formula; space group; case; method; remark; result
CoSi(100) slab with one Sn atom substituted at the Co site 0.9 Å below its Co/Si-terminated surface; -; Sn shifts off the site during geometry optimization; RPBE on rescaled rev-vdW-DF2 geometries; the same calculation in rev-vdW-DF2 missed its lab check on pure metals; energy of segregation from the corresponding site 4.3 Å deep to this site (negative if favorable) -4.21 eV
amorphous InGaZnO4 of low density (5.24 g/cm³); -; "Zn atom (bonded to 3 O and 1 H; to 4 O without the defect; 1.71 Å from the defect) at an O vacancy holding two H (charge 0; as two H on metals; the missing O was bonded to 2 Ga and 1 Zn; nearest metals Zn at 1.7 Å, Ga at 2.0 Å, Ga at 2.7 Å, Zn at 2.8 Å and Zn at 3.5 Å)"; r2SCAN; "such values missed their lab check; a learned potential made the glass; includes a lasting rearrangement of the glass; the sign means little, as η is near 1"; "⁶⁷Zn quadrupolar coupling constant C_Q -13.2 MHz; electric-field-gradient (EFG) asymmetry η 1"
Au; Fm-3m, No. 225; free-standing [100] nanowire (d = 1.07 nm), 21-atom repeat unit, axial transport at 300 K, atomic-sphere projection; r2SCAN; -; fraction of the ballistic conductance carried by undercoordinated atoms 78.0 %
amorphous oxide of In and Ga in the atomic ratio 1:1; -; "H atom (of a hydroxyl; nearest O at 1.013 and 1.54 Å; its O has Ga at 1.92 Å (which has 5 O), In at 2.21 Å (4 O), In at 2.65 Å (7 O)) at interstitial H (charge -1; as a hydroxyl; nearest metals Ga at 2.3 Å, In at 2.5 Å, In at 2.7 Å, In at 2.7 Å and In at 2.9 Å)"; r2SCAN; "such values missed their lab check, which had only other elements; a learned potential made the glass; metals trap two of the electrons, and in HSE06 such forms are almost never as stable as charge +1"; "²H QCC (C_Q) 0.159 MHz; electric-field-gradient (EFG) asymmetry η 0.11"
interstitial Cr inside the layer in free-standing monolayer 2H-MoSe2; -; -; r2SCAN+rVV10+SOC; "the same atoms are lower as another defect; such values missed their lab check"; "acceptor ionization energy (0/-) 1.38 eV; charge-state transition level (0/-) under the CBM 0.08 eV; vacuum-referenced (0/-1) charge transition level -4.10 eV"
free-standing (-111) slab of monoclinic (P21/c) ZrO₂ with 5 cation layers; -; per face and per 44 Å² cell: 1 O exchanged, each for 2 Cl; r2SCAN+rVV10; not checked against measurements; "mean bond length in cation plane 1 from each surface, averaged over both sides 2.187 Å; mean bond length in cation plane 2 from each surface, averaged over both sides 2.143 Å; mean bond length in cation plane 3 from each surface, averaged over both sides 2.142 Å"
a-Ta₂O₅ with an OH site density of 4.7 sites/nm²; -; reaction O-H* + MoO2Br2 → O-MoOBr2(OH)*, 1.27 nm² surface unit cell; r2SCAN+rVV10; "not checked against measurements; one patch of a glass that a learned potential made; other bonds change too; the slab has a lower form"; energy change from isolated reactants to adsorbed products, surface annealed -1.58 eV
TiC; Fm-3m, No. 225; Pt solute, rich conditions defined by equilibrium with the elemental solids or by vacancy formation energies falling to zero, other intermetallic or compound phases disregarded; PBEsol on r2SCAN geometries; the same calculation in r2SCAN missed its lab check; "equilibrium activation energy for diffusion by the C vacancy mechanism, relative to its most stable site (Ti-rich limit) 3.27 eV; equilibrium activation energy for diffusion by the C vacancy mechanism, relative to its most stable site (C-rich limit) 5.28 eV"
gas-phase reaction Ti(NMe2)3(OSiMe3) → Ti(NMe2)3 + OSiMe3; -; -; a collision-limit estimate on PBE0-D3(BJ); not checked against measurements; "upper bound on log10(k∞/s⁻¹) at 200 °C -35.9; upper bound on log10(k∞/s⁻¹) at 300 °C -26.2; upper bound on log10(k∞/s⁻¹) at 400 °C -19.4"
m-HfO₂; -; H–C complex (Hᵢ–C_{O}), lowest-energy structure taken separately for each charge; HSE06; not checked against measurements; "ΔE_form at ε_vol = -1.5% (hydrostatic), q = -1, EF at VBM 135 meV; ΔE_form at ε_vol = +1.5% (hydrostatic), q = -1, EF at VBM -113 meV; change in defect formation energy at -2% biaxial strain in the (001) plane for charge state -1, with the Fermi level at the VBM 241 meV; change in defect formation energy at +2% biaxial strain in the (001) plane for charge state -1, with the Fermi level at the VBM -174 meV; formation energy relative to the unstrained crystal at -1% strain under [100] uniaxial stress, charge -1, Fermi energy at the valence band edge 53 meV; formation energy relative to the unstrained crystal at +1% strain under [100] uniaxial stress, charge -1, Fermi energy at the valence band edge -49 meV"
Mg-doped monoclinic Hf₀.₅Zr₀.₅O₂ (P21/c) with Mg on 3.12% of cation sites and charge-compensating vacancies on 1.56% of O sites; -; coherent with the (111) plane of the polar phase at -2% biaxial strain, in its own most stable orientation, one SQS supercell (Zr₁₆Hf₁₅MgO₆₃); r2SCAN+rVV10; the monoclinic phase is strongly distorted; "mean Born dynamical charge of Mg 2.25 e; mean Born dynamical charge of Hf 5.17 e; mean Born dynamical charge of Zr 5.26 e; mean Born dynamical charge of O -2.60 e"
CoH(tmeda)Cl adsorbed on Al/Co-terminated CoAl(110); -; tmeda: tetramethylethylenediamine; rev-vdW-DF2; "the program warned about an electronic state; some starts fell apart, so it may be short-lived"; "sum of net atomic Bader charges over the adsorbate -0.60 e; adsorption-induced work function change at a coverage of one adsorbate per 1.6 nm² -1.42 eV; highest adsorbate normal-mode frequency (harmonic approximation) 3049 cm⁻¹"
H atom transfer from adsorbed TiH(CH₃)Cl₂ to the Al-terminated Al₃Ti(110) surface, leaving Ti(CH₃)Cl₂*; -; -; optB88-vdW//rev-vdW-DF2; the same calculation in rev-vdW-DF2 missed its lab check; energy barrier for the surface reaction from the adsorbed initial state 0.84 eV
MoI₄* dissociation to MoI₃* and I* on Mo/Si-terminated t-MoSi₂(110); -; -; rev-vdW-DF2; the saddle has no imaginary mode on a rigid slab; "r(Mo···I) of the scissile bond in the transition structure 4.63 Å; total net Bader charge of the adsorbed species in the TS geometry -1.03 e; ZPE(TS) − ZPE(reactant state) -0.01 eV"
Ir(111), with a quarter layer of O in fcc hollows (2×2); -; "N atom (bonded to 2 C and Ta; N-C 1.45 to 1.46 Å, N-Ta 2.04 Å; one of 2 alike) of intact adsorbed Ta(NMe2)5, coverage 0.98 per nm²"; PBEsol ΔSCF on r2SCAN+rVV10 geometries; "not checked against measurements; at best metastable, as a reacted form is lower; the hole is probably overscreened in this small cell"; core-level N 1s binding-energy shift (relative to N bonded to 2 C and Ta in gaseous Ta(NMe2)5, 1.45, 1.45 and 2.04 Å from its heavy neighbours, after adding the adsorbate-free surface's work function) 0.64 eV
a (100) superlattice of rutile TiO2 and SiO2; -; 7 and 1 cation planes in turn, stress-free, space group P2/m, the ideal rutile cell's axes; PBEsol; "the same calculation in r2SCAN+rVV10 missed its lab check; undoped rutile TiO2 comes out much too soft"; "soft-mode frequency along the a axis 119 cm⁻¹; soft-mode wavenumber along b 140 cm⁻¹; c-axis soft-mode frequency 67 cm⁻¹; a-axis soft-mode contribution normalized to the a-axis ionic dielectric constant 0.22; relative weight of the soft mode in the phonon part of the permittivity (E ∥ b) 0.19; c-axis soft-mode contribution normalized to the c-axis ionic dielectric constant 0.11"
the reaction SiH2I* → SiH2* + I* on Si-terminated NbSi2(10-12); -; -; rev-vdW-DF2; "not checked against measurements; a bond is so stretched that an adsorbate may be little more than its pieces"; reaction energy E_rxn, non-interacting separate adsorbates -0.51 eV
polar orthorhombic (Pca21) HfO₂ with Ti on 6.25% of the cation sites; -; film orientation (001), biaxial strain 0%, alloy model: one Hf₃₀Ti₂O₆₄ SQS, domain state: single, tensor axes: 1 = long axis, 3 = P direction from the fluorite reference; PBEsol; not checked against measurements; "C11 361 GPa; C22 390 GPa; C33 383 GPa; C23 124 GPa; C13 103 GPa; C12 136 GPa"
GaN; -; vacancy–vacancy complex (VN–VGa), charge +1, spin 1/2, about C1 symmetry, nucleus: Ga with 4 N at 1.94 to 1.95 Å, 3.5 Å from the atom with the most spin; HSE06; the isotropic part lacks core polarization; "⁶⁹Ga A-tensor eigenvalue of least magnitude -6.29 MHz; intermediate-magnitude principal value of the ⁶⁹Ga hyperfine tensor -7.48 MHz; principal value of A(⁶⁹Ga) with the greatest magnitude -7.81 MHz"
α-quartz SiO₂; P3₂21, No. 154; F–C complex (Fᵢ–C_{O}), charge 0, spin 1/2, about C1 symmetry, nucleus: Si with 3 O at 1.61 Å and 1 C at 1.82 Å, 1.82 Å from the atom with the most spin, mean of 2 alike; HSE06; -; "Voronoi spin population of the atom 0.019 electrons; atomic s spin population ρs (PAW sphere) -0.005 electrons; site-projected net spin of p character (PAW sphere) -0.004 electrons; d contribution to the site's PAW-sphere spin magnetisation 0.009 electrons"
gas-phase dissociative ionization e⁻ + TaCl2(OMe) → TaCl2 + OCH3⁺ (rearranged) + 2 e⁻; -; -; B2GP-PLYP-D3(BJ)//ωB97X-D3(BJ); "not checked against measurements; a ground state's spin is unsure"; minimum energy thermochemically required for the reaction at 0 K 12.35 eV
gas-phase ligand-exchange reaction B(CH₃)₃ + Si₂H₆ → BH(CH₃)₂ + CH₃SiH₂SiH₃; -; -; ωB97X-D3(BJ); -; "r_B–H (new bond in product 1) 1.21 Å; Mayer bond order (MBO) of the newly formed B–H bond in the first product 0.98; charge on B in the first product from Hirshfeld population analysis 0.19 e; length of the newly formed Si–C bond in the second product 1.88 Å; Mayer bond order of the new Si-C bond in the second product 1.11; Si Hirshfeld charge (reaction site, product 2) 0.23 e"
wet-etch step in which HF in water breaks the Ge-O bond of Ge(OH)₃-OSi(OH)₃ (cluster model of the oxide formed on SiGe); -; 3 additional explicit water molecules, 1 M etchant, associative mechanism; ωB97M-V/SMD//B3LYP-D4; this method missed its lab check; "gas-phase electronic term ΔE‡_gas of the Gibbs energy of activation at 25 °C -56.1 kJ mol⁻¹; solvation part of ΔG_act (continuum model, T = 25 °C) 15.5 kJ mol⁻¹; vibrational zero-point term in the activation Gibbs energy at T = 25 °C 11.4 kJ mol⁻¹; thermal enthalpy term ΔH‡_therm of the Gibbs energy of activation at 25 °C -4.6 kJ mol⁻¹; contribution of the entropy of activation to ΔG‡ at 25 °C (−TΔS‡) 63.9 kJ mol⁻¹"
thermal ALD of TiAl on Al-terminated γ-TiAl(110) from Ti(N(CH3)2)2Cl2, then Al(CH3CH(CH2)CH3)3; -; doses: 10 Pa for 2 s then 100 Pa for 10 s, with 5 s purges; a mean-field microkinetic model on r2SCAN+rVV10//rev-vdW-DF2 (worse than guessing on published processes); "this model missed its lab check; growth from the precursor alone may be false; the model has no sink for the precursor's carbon, so any that stays limits growth; saturation is unsure, as dense layers rebuild the surface; the slab's lower magnetic state isn't used; no growth of TiAl, with solid TiC favoured; that may be false, as this functional puts deposition too far uphill"; "net growth per cycle (GPC) of Al at 100 °C 0.00 atoms/nm²; net growth per cycle (GPC) of Ti at 100 °C 0.00 atoms/nm²"